Computed values

We ran DFT-r2SCAN on InAuAg<sub>4</sub> in Cmmm and found that its interband ε2 (0.5 eV) is 85, its interband ε2 (0.75 eV) is 53, its interband ε2 (1 eV) is 17, its interband ε2 (1.25 eV) is 9.5, its interband ε2 (1.5 eV) is 8.2 and its interband ε2 (2 eV) is 5.9.
When Sm<sub>2</sub>LaTl<sub>3</sub>Te<sub>6</sub> in C2/m is calculated with r2SCAN+rVV10, the electron density of states mass is 2.1 m_e, the effective density of conduction states at 300 K is 7.5e+19 per cm³, the distance to the next conduction band is 0.11 eV, the hole mass is 0.25 m_e, the hole density of states mass is 0.24 m_e and the effective density of valence states at 300 K is 2.9e+18 per cm³.
When FeCuPb<sub>2</sub>Sr<sub>2</sub>O<sub>6</sub> in Pnc2 is calculated with r2SCAN+U shifted to the HSE06 gap, the refractive index at 589 nm (along a) is 2.66, the refractive index at 589 nm (along b) is 2.50 and the refractive index at 589 nm (along c) is 2.53.
We ran DFT-r2SCAN on PuCe<sub>5</sub>P<sub>6</sub> in C2/m and found that its energy of formation is -1.7 eV per atom.
When BiYRb<sub>2</sub>Te<sub>4</sub> in P2/m is calculated with DFT-HSE06, the calculated least direct gap is 2.25 eV, the calculated band gap with spin-orbit coupling is 1.49 eV and the calculated least direct gap with spin-orbit coupling is 1.51 eV.
When NbBiF<sub>10</sub> in P-1 is calculated with r2SCAN+rVV10 shifted to the HSE06 gap, the onset of direct absorption at 1 per μm is 5.02 eV, the calculated onset above band gap is 0.08 eV, the onset of direct absorption at 10 per μm is 5.33 eV, the direct absorption at 589 nm is 0.00 per μm and the efficiency of an ideal solar cell 0.5 μm thick by direct absorption is 0.0 %.
When PtFe<sub>2</sub>Ge in P4/mmm is calculated with DFT-r2SCAN, the absorption of a small sphere in water (400 to 700 nm) is 17 μm²/μm³ and the absorption of a small sphere in water (700 to 1350 nm) is 5.7 μm²/μm³.
We ran DFT-r2SCAN on Ir<sub>4</sub>ZrY in F-43m and found that its colour CIELAB (L*) is 86, its colour CIELAB (a*) is -2, its colour CIELAB (b*) is -1 and its colour CIELAB (C*) is 2.